1. Y4SnSbS2 in P2/m: r2SCAN meta-GGA D(E) averaged from about 0.4 eV below to about 0.4 eV above EF 0.303 states/eV per atom, G_Hill 43.46 GPa, aggregate Young's modulus Y (VRH) 108.2 GPa, VRH Poisson's ratio 0.244, vL (polycrystal) 4.899 km/s, polycrystalline shear wave velocity 2.849 km/s
2. tetragonal ZrIn3 in No. 139, neutral H interstitial defect (H_i), 36-atom simulation cell: v2-sregTM D(E) averaged from about 0.4 eV below to about 0.4 eV above EF 0.346 states/eV per atom
3. trigonal TiCr3C2Si2 in No. 156, N atom occupying a C lattice site (NC) (next to 3 Cr and 3 Ti), 1/8 substitution: DFT (PBEsol) D(E) averaged from about 0.4 eV below to about 0.4 eV above EF 0.784 states/eV per atom, spin polarization near the Fermi level 4.30 %, total spin magnetic moment of the cell 3.338 μ_B, maximum site-projected spin moment 0.529 μ_B
4. tetragonal HfNb2VC4 in No. 139, neutral Nb-on-Hf antisite defect (Nb_Hf), 32-atom simulation cell: r2SCAN+D3(BJ)-ATM+SOC D(E) averaged from about 0.4 eV below to about 0.4 eV above EF 0.420 states/eV per atom
5. hexagonal Sr4Zn2AlSi5 in No. 187, Hg atom occupying a Zn lattice site (HgZn), 1/6 substitution: r2SCAN meta-GGA (remark: doubtful: the cells may differ in a second way, such as a distortion that only some of them made, so their differences needn't come from the stated change) D(E) averaged from about 0.4 eV below to about 0.4 eV above EF 0.349 states/eV per atom
6. trigonal Co2Ga2Sn in No. 164, Si atom occupying a Ga lattice site (SiGa), Si doping level: 25%: DFT-LDA D(E) averaged from about 0.4 eV below to about 0.4 eV above EF 0.560 states/eV per atom
7. tetragonal YSi3 in No. 139, Mo atom occupying an Y lattice site (MoY) (site 2 of 2), Mo doping level: 6.25%: optB88-vdW D(E) averaged from about 0.4 eV below to about 0.4 eV above EF 0.367 states/eV per atom
8. Nb2AlC MAX phase: HSE06 hybrid DFT D(E) averaged from about 0.4 eV below to about 0.4 eV above EF 0.285 states/eV per atom